crystal & case & functional & remark & principal value of A(⁶⁹Ga) closest to zero [MHz] & middle principal value of A(⁶⁹Ga) by magnitude [MHz] & gallium-69 hyperfine parameter along the principal axis of strongest coupling [MHz] \\
\hline
gallium mononitride & substitutional Nb on the Ga site ($\mathrm{Nb_{Ga}}$), charge +1, spin 1/2, about C1 symmetry, nucleus: Ga with 4 N at 1.93 to 1.96 Å, 3.28 Å from the atom with the most spin, the lower in isotropic coupling's size of 2 such & HSE06 & the isotropic part lacks core polarization & 75.0 & 75.7 & 86.3 \\